First-principles data

When Fe2Ni3Pd (No. 123) is calculated with PBEsol, the lowest zone-center optical phonon frequency (negative if imaginary) is 97.78 cm⁻¹.

We ran PBEsol on TaRu2Al3 (No. 99) and found that its lowest zone-center optical phonon frequency (negative if imaginary) is 116.1 cm⁻¹, its phonon-induced electrical resistivity parallel to the basal plane at 300 K is 37.26 μΩ·cm, its c-axis ρ_e-ph at 300 K is 93.53 μΩ·cm, its λ_e-ph is 0.375 and its average distance an electron travels between collisions at 300 K is 5.278 nm.

When TiIrCoGe (No. 119) (uniaxial strain ε = +1% along [001]) is calculated with r²SCAN, the lowest zone-center optical phonon frequency (negative if imaginary) is 120.4 cm⁻¹.

We ran HSE06 on WRuIrCu (Pmmm) and found that its lowest zone-center optical phonon frequency (negative if imaginary) is 55.65 cm⁻¹.